Compound  System  Theory  Remark  Result
bare TiN(100)  trimethylindium adsorbed on a full inhibitor layer of butanethiol (bound by BuSH → C4H9S* + ½ H2; 5.6 per nm²), less one molecule per cell,, 1.78 nm² cell  transition-state theory on r²SCAN+rVV10  not checked against measurements; its electronic state is in doubt; the reference layer relaxed to a lower form; with estimated vibrations  base-10 logarithm of the rate constant for desorption of the intact molecule in s⁻¹ at 150 °C 12.3
wurtzite CoO(0001) with 5.7 bridging OH per nm² (a model of native cobalt oxide)  bis(ethylcyclopentadienyl)ruthenium adsorbed on a full inhibitor layer of (dimethylamino)trimethylsilane (bound by SiMe3(NMe2) + H* → SiC3H9* + C2H7N; 2.8 per nm²), 1.40 nm² cell  transition-state theory on HSE06-D3(BJ)//r²SCAN+rVV10  not checked against measurements; with estimated vibrations  base-10 logarithm of the rate constant for desorption of the intact molecule in s⁻¹ at 150 °C 11.8
amorphous HfO2 with 6.7 OH/nm²  tetrakis(dimethylamido)hafnium adsorbed on a full inhibitor layer of 1-octanethiol (bound by OctSH + OH* → C8H17S* + H2O; 4.2 per nm²), less one molecule per cell,, 1.19 nm² cell  transition-state theory on optB88-vdW//r²SCAN+rVV10  not checked against measurements; one patch of a glass that a learned potential made; with estimated vibrations  base-10 logarithm of the rate constant for desorption of the intact molecule in s⁻¹ at 150 °C 7.7; base-10 logarithm of the rate constant for desorption of the intact molecule in s⁻¹ at 250 °C 9.9; base-10 logarithm of the rate constant for desorption of the intact molecule in s⁻¹ at 350 °C 11.4
AlN(0001), with NH2 on three in four of the top Al atoms and NH3 on the rest, carrying the product of N-H* + MoCp2H2 → N-MoH2(C5H5)* + CpH  H2 adsorbed, 1.00 nm² cell  transition-state theory on rev-vdW-DF2//r²SCAN+rVV10  not checked against measurements; the polar slab has an unscreened field; the precursor's own reaction is doubtful  base-10 logarithm of the rate constant for desorption of the intact molecule in s⁻¹ at 350 °C 13.0; base-10 logarithm of the rate constant for desorption of the intact molecule in s⁻¹ at 450 °C 13.0
a-Si3N4 with 4.3 NH2/nm² and 4.3 NH/nm²  (cyclopentadienyl)tris(dimethylamido)hafnium adsorbed on a full inhibitor layer of octylphosphonic acid (bound by OctPO3H2 + NH2* → PC8H18O3* + NH3; 4.3 per nm²), 1.16 nm² cell  transition-state theory on optB88-vdW//r²SCAN+rVV10  not checked against measurements; one patch of a glass that a learned potential made; the slab has a lower form; with estimated vibrations  base-10 logarithm of the rate constant for desorption of the intact molecule in s⁻¹ at 150 °C 9.9; base-10 logarithm of the rate constant for desorption of the intact molecule in s⁻¹ at 250 °C 11.6; base-10 logarithm of the rate constant for desorption of the intact molecule in s⁻¹ at 350 °C 12.8
Cu (111), bare  (cyclopentadienyl)tris(dimethylamido)hafnium adsorbed on a full inhibitor layer of butanoic acid (bound by nPrCOOH → C4H7O2* + ½ H2; 6.1 per nm²), 1.48 nm² cell  transition-state theory on optB88-vdW//r²SCAN+rVV10  not checked against measurements; with estimated vibrations  base-10 logarithm of the rate constant for desorption of the intact molecule in s⁻¹ at 150 °C 11.5; base-10 logarithm of the rate constant for desorption of the intact molecule in s⁻¹ at 250 °C 13.0
Si(110), with one H on each top Si atom  GeCl4 adsorbed, 1.25 nm² cell  transition-state theory on HSE06-D3(BJ)//r²SCAN+rVV10  not checked against measurements  base-10 logarithm of the rate constant for desorption of the intact molecule in s⁻¹ at 150 °C 11.9; base-10 logarithm of the rate constant for desorption of the intact molecule in s⁻¹ at 250 °C 12.7
Si0.5Ge0.5(100)-(2×1):Cl (1 Cl per dimer atom)  SiH3Cl adsorbed, 1.22 nm² cell  transition-state theory on optB88-vdW//r²SCAN+rVV10  not checked against measurements; one random arrangement of the alloy  base-10 logarithm of the rate constant for desorption of the intact molecule in s⁻¹ at 150 °C 12.8
amorphous WO3 with an OH density of 4.1 nm⁻², as a model of native W oxide  H2 adsorbed on a full inhibitor layer of butylphosphonic acid (bound by BuPO3H2 + OH* → PC4H10O3* + H2O; 1.4 per nm²), 1.46 nm² cell  transition-state theory on ωB97M-V//r²SCAN+rVV10  r2SCAN+rVV10 missed its lab check on layers' densities and losses; one patch of a glass that a learned potential made  base-10 logarithm of the rate constant for desorption of the intact molecule in s⁻¹ at 450 °C 13.1
W (110), bare  tetrakis(tert-butoxo)hafnium adsorbed on a full inhibitor layer of butanethiol (bound by BuSH → C4H9S* + ½ H2; 6.1 per nm²), less one molecule per cell,, 1.48 nm² cell  transition-state theory on rev-vdW-DF2//r²SCAN+rVV10  not checked against measurements; the reference layer relaxed to a lower form; with estimated vibrations  base-10 logarithm of the rate constant for desorption of the intact molecule in s⁻¹ at 150 °C 11.8
Cu2O(100) with 5.6 bridging OH per nm² (a model of copper's native oxide), carrying the product of MoCp2H2 → MoH(C5H5)2* + H*  H2 adsorbed, 1.43 nm² cell  transition-state theory on rev-vdW-DF2//r²SCAN+rVV10  not checked against measurements  base-10 logarithm of the rate constant for desorption of the intact molecule in s⁻¹ at 150 °C 12.4; base-10 logarithm of the rate constant for desorption of the intact molecule in s⁻¹ at 250 °C 12.4; base-10 logarithm of the rate constant for desorption of the intact molecule in s⁻¹ at 350 °C 12.4; base-10 logarithm of the rate constant for desorption of the intact molecule in s⁻¹ at 450 °C 12.4
amorphous SiO2 with 4.1 OH/nm²  bis(ethylcyclopentadienyl)ruthenium adsorbed on a full inhibitor layer of octylphosphonic acid (bound by OctPO3H2 + OH* → PC8H18O3* + H2O; 4.1 per nm²), 1.45 nm² cell  transition-state theory on HSE06-D3(BJ)//r²SCAN+rVV10  not checked against measurements; one patch of a glass that a learned potential made; the slab has a lower form; with estimated vibrations  base-10 logarithm of the rate constant for desorption of the intact molecule in s⁻¹ at 150 °C 11.8
amorphous TiO2 at a coverage of 4.1 OH/nm² after conversion of one O-H* site to O-Mo(NᵗBu)₂(NMe₂)* by Mo(NᵗBu)₂(NMe₂)₂ with release of HNMe₂  H2 adsorbed, 1.46 nm² cell  transition-state theory on ωB97M-V//r²SCAN+rVV10  not checked against measurements; one patch of a glass that a learned potential made; the precursor's own reaction is doubtful  base-10 logarithm of the rate constant for desorption of the intact molecule in s⁻¹ at 150 °C 12.7; base-10 logarithm of the rate constant for desorption of the intact molecule in s⁻¹ at 250 °C 13.0
Ru (0001), bare  tricarbonyl(trimethylenemethane)ruthenium adsorbed on a full inhibitor layer of butyl(dimethylamino)dimethylsilane (bound by SiMe2(nBu)(NMe2) → SiC8H20N* + ½ H2; 1.9 per nm²), 1.57 nm² cell  transition-state theory on optB88-vdW//r²SCAN+rVV10  not checked against measurements; it binds more strongly between the inhibitors; with estimated vibrations  base-10 logarithm of the rate constant for desorption of the intact molecule in s⁻¹ at 150 °C 11.3; base-10 logarithm of the rate constant for desorption of the intact molecule in s⁻¹ at 250 °C 12.5
Pt (111), bare  H2 adsorbed on a full inhibitor layer of pyridine (bound by pyridine → C5H4N* + ½ H2; 4.2 per nm²), 1.67 nm² cell  transition-state theory on rev-vdW-DF2//r²SCAN+rVV10  r2SCAN+rVV10 missed its lab check on layers' densities and losses  base-10 logarithm of the rate constant for desorption of the intact molecule in s⁻¹ at 250 °C 13.0; base-10 logarithm of the rate constant for desorption of the intact molecule in s⁻¹ at 350 °C 12.9; base-10 logarithm of the rate constant for desorption of the intact molecule in s⁻¹ at 450 °C 12.9
hydroxylated hexagonal La2O3(0001) slab with a surface OH concentration of 10.0 nm⁻²  bis(ethylcyclopentadienyl)ruthenium adsorbed on a full inhibitor layer of butanethiol (bound by BuSH + OH* → C4H9S* + H2O; 5.8 per nm²), 1.20 nm² cell  transition-state theory on r²SCAN+rVV10  not checked against measurements; crowded by its periodic images; the slab has a lower form; the surface has many forms, and lower ones may exist; with estimated vibrations  base-10 logarithm of the rate constant for desorption of the intact molecule in s⁻¹ at 150 °C 12.6
amorphous Ta2O5 with 4.7 OH per nm², carrying the product of O-H* + Ru(acac)2(CO)2 → O-Ru(acac)(CO)2* + Hacac  H2 adsorbed, 1.27 nm² cell  transition-state theory on rev-vdW-DF2//r²SCAN+rVV10  not checked against measurements; one patch of a glass that a learned potential made; the precursor's own reaction is doubtful; the reference surface relaxed to a lower form; the slab has a lower form  base-10 logarithm of the rate constant for desorption of the intact molecule in s⁻¹ at 150 °C 12.5; base-10 logarithm of the rate constant for desorption of the intact molecule in s⁻¹ at 250 °C 12.5; base-10 logarithm of the rate constant for desorption of the intact molecule in s⁻¹ at 350 °C 12.5; base-10 logarithm of the rate constant for desorption of the intact molecule in s⁻¹ at 450 °C 12.4
bare Mo(110)  H2 adsorbed on a full inhibitor layer of iodoethane (bound by EtI → C2H5* + I*; 2.6 per nm²), 1.54 nm² cell  transition-state theory on rev-vdW-DF2//r²SCAN+rVV10  r2SCAN+rVV10 missed its lab check on layers' densities and losses  base-10 logarithm of the rate constant for desorption of the intact molecule in s⁻¹ at 150 °C 12.0; base-10 logarithm of the rate constant for desorption of the intact molecule in s⁻¹ at 250 °C 12.0; base-10 logarithm of the rate constant for desorption of the intact molecule in s⁻¹ at 350 °C 11.9; base-10 logarithm of the rate constant for desorption of the intact molecule in s⁻¹ at 450 °C 11.9